Simulation summary

In experiments on CsI (Pm-3m), the refractive index is 1.84 (298 K, Na-activated). When B2 cesium iodide is calculated with PBE+D3 (remark: of the electrons alone, at long wavelengths), the optical index n is 1.83 and the birefringence Δn is 0.000.